Computed values

r²SCAN gives AlAs (F-43m) with C replacing 3.12% of the Al atoms (6.8×10²⁰ cm⁻³) (ordered doping, neutral -43m-symmetry centers, lattice parameters constrained to those of the undoped r2SCAN crystal) (remark: not checked against measurements) a mean nearest-neighbour distance of carbon of 2.181 Å, a C offset from the regular lattice position of 0.00 Å, a magnetic moment per dopant atom of 0.84 μ_B and an avg. NN bond length of the replaced host atom (undoped) of 2.459 Å.